Calculated properties

## NaMnSi2O6 clinopyroxene
harmonic phonons in HSE06 (with PBEsol+U's Born charges) results
average vibrational frequency calculated with the HSE06 hybrid functional: 475 cm^-1
ZPE (HSE06): 88.3 meV per atom
lowest phonon frequency at cell-doubling wavevectors (HSE06, negative if imaginary): 84 cm^-1
highest phonon wavenumber from the HSE06 hybrid functional: 1147 cm^-1
one-dimensional root-mean-square displacement of oxygen at 0 K (HSE06): 0.0548 Å
⟨F⟩_O (HSE06): 332 N/m

## α-Al2O3 (space group R-3c)
harmonic phonons in HSE06 (as a correction to r²SCAN's) results
average vibrational frequency calculated with the HSE06 hybrid functional: 502 cm^-1
ZPE (HSE06): 93.4 meV per atom
lowest phonon frequency at cell-doubling wavevectors (HSE06, negative if imaginary): 222 cm^-1
highest phonon wavenumber from the HSE06 hybrid functional: 906 cm^-1
one-dimensional root-mean-square displacement of oxygen at 0 K (HSE06): 0.0469 Å
⟨F⟩_O (HSE06): 306 N/m

## BeGa2O4 (space group R-3)
harmonic phonons in HSE06 (as a correction to r²SCAN's) results
average vibrational frequency calculated with the HSE06 hybrid functional: 456.6 cm^-1
ZPE (HSE06): 84.9 meV per atom
lowest phonon frequency at cell-doubling wavevectors (HSE06, negative if imaginary): 56 cm^-1
maximum phonon frequency (HSE06): 895 cm^-1

## monoclinic Sc2Ti2O7 (space group C2/m)
harmonic phonons in HSE06 (as a correction to r²SCAN's) results
average vibrational frequency calculated with the HSE06 hybrid functional: 392 cm^-1
ZPE (HSE06): 72.8 meV per atom
lowest phonon frequency at cell-doubling wavevectors (HSE06, negative if imaginary): 81 cm^-1
highest phonon wavenumber from the HSE06 hybrid functional: 1000 cm^-1
⟨F⟩_O (HSE06): 225 N/m
average O phonon frequency (HSE06): 430 cm^-1